First-principles data

DFT-PBEsol predicts that tetragonal TiBaO3 in P4mm (+2.4% [110] uniaxial strain, lateral dimensions fixed) has an average distance from each atom to its closest neighbor of 2.099 Å and a min. Ti–1NN distance of 1.843 Å. DFT-r2SCAN predicts that orthorhombic Cr4TiHf in Pmma (-4.5% [100] uniaxial strain, lateral dimensions fixed) has an average distance from each atom to its closest neighbor of 2.513 Å, a min. Hf–1NN distance of 2.798 Å and a first-shell Hf bond distance (max.) of 2.999 Å. DFT-r2SCAN gives tetragonal Ta2AlTiO8 in I-4 (keeping the YAlTa2O8 lattice) an average distance from each atom to its closest neighbor of 1.922 Å and a mean bond length between the Ti site and its 8 nearest neighbours of 2.327 Å. DFT-r2SCAN gives tetragonal CoCeGeH in P4/nmm (ε_biax = -2.4% in the (110) plane, all other strains zero) an average distance from each atom to its closest neighbor of 2.333 Å, a min. Co–1NN distance of 2.332 Å and a first-shell Co bond distance (max.) of 2.332 Å.